DFT results

Q: What does HSE06 give for Ga on Si's site next to Zn on Si's site in diamond cubic Si (Fd-3m)?
A: The E_bind (Ga_Si (q = -1) + Zn_Si (q = +1) → (Ga_Si-Zn_Si) (q = 0), positive means attraction) is 1.18 eV and the E_bind (Ga_Si (q = -1) + Zn_Si (q = 0) → (Ga_Si-Zn_Si) (q = -1), positive means attraction) is 0.95 eV.

Q: What does r2SCAN with HSE06 band edges give for Va_W in orthorhombic tungstic oxide (Pbcm, #57) (remark: The perfect crystal gains by a distortion that a defect or a carrier set off in the larger supercell, so it is probably unstable at 0 K, and these numbers are for the undistorted form)?
A: The double acceptor level (1-/2-) above Ev is 1.62 eV, the double acceptor level (1-/2-) below Ec is 1.13 eV, the transition level (2-/6-) above Ev is 2.06 eV and the transition level (2-/6-) below Ec is 0.70 eV.